First-principles data

compound; space group; functional; remark; c11 [GPa]; c12 [GPa]; c13 [GPa]; c33 [GPa]; c44 [GPa]
tetragonal Au2Nb; #139; BLYP; doubtful: the cell is unstable against strain in DFT; 141.4; 167.3; 143.6; 169.6; 62.98